Simulation summary

bare Ru(10-10), reaction Ru(EtCp)2 → C14H17Ru* + H* (by C-H scission; Ru(EtCp)2 = bis(ethylcyclopentadienyl)ruthenium) at a full inhibitor layer of aniline (bound by aniline → C6H6N* + ½ H2; 3.3 per nm²), 0.92 nm² cell
functional: r2SCAN+rVV10
remark: r2SCAN+rVV10's magnetism here may be an artefact; the inhibitors move aside, over an unknown barrier
qB(reacting Ru, TS) from Bader charge analysis: 0.30 e
qB(reacting C, TS) from Bader charge analysis: -0.17 e
qB(reacting H, TS) from Bader charge analysis: -0.06 e